Calculated properties

ωB97M-V without VV10//ωB97X-D3(BJ) gives gaseous In(NH2)(NHtBu)2 (name: amidobis(tert-butylamido)indium) (remark: not checked against measurements) a static isotropic electronic polarizability α_iso of 24.3 Å^3. ωB97M-V without VV10//ωB97X-D3(BJ) gives gaseous TePhCl (name: chloro(phenyl)tellurium) (remark: not checked against measurements) a static isotropic electronic polarizability α_iso of 18.7 Å^3. ωB97M-V without VV10//ωB97X-D3(BJ) predicts that gaseous CoFCl(tmeda) (name: chlorofluoro(tetramethylethylenediamine)cobalt) (remark: not checked against measurements) has a static isotropic electronic polarizability α_iso of 19.1 Å^3. ωB97M-V without VV10//ωB97X-D3(BJ) predicts that gaseous As(NEt2)2(OH) (name: bis(diethylamino)(hydroxy)arsine) (remark: not checked against measurements) has a static isotropic electronic polarizability α_iso of 22.6 Å^3.